crystal, symmetry, case, method, E_coh [eV atom⁻¹]
Na2O2, P-62m, on the r2SCAN structure, diffusion Monte Carlo, 3.10
Ni3Ta, P21/m, -, r2SCAN, 5.82
AlB2-type MnB2, P6/mmm, -, r2SCAN, 5.54
orthorhombic Ru2Si3, -, -, r2SCAN, 5.93